DFT results

We ran MACE-MPA-0 (machine-learned potential) on cubic ordered TiPtSi$_{0.25}$Ge$_{0.75}$ [P$\bar{4}$3m] and found that its transverse elastic wave velocity in the polycrystal is 2.450 km s⁻¹ and its Debye temperature from elastic constants is 314.2 K.